First-principles data

CsRbKIrBr$_6$ in #216
functional: HSE06
remark: doubtful: the cell and its end members may not have kept one structure
formation energy referenced to the Fm-3m phases of Cs$_2$KIrBr$_6$ and Rb$_2$KIrBr$_6$: 0.360 meV per atom